PBEsol on HSE06 geometries run on monoclinic HfO2, hafnium-site tungsten paired with hafnium-site barium, charge -1, spin 1/2, about C1 symmetry, nucleus: W with 6 O at 1.76 to 2.11 Å, part of the defect and with the most spin (remark: transition-metal guests' couplings missed their lab check; much of the isotropic part may be the PAW potential's error; the PAW potential made test molecules' isotropic parts too large; the orbital term is left out, and may be large; the isotropic part lacks core polarization) finished: ¹⁸³W Fermi contact coupling a_iso = -116 MHz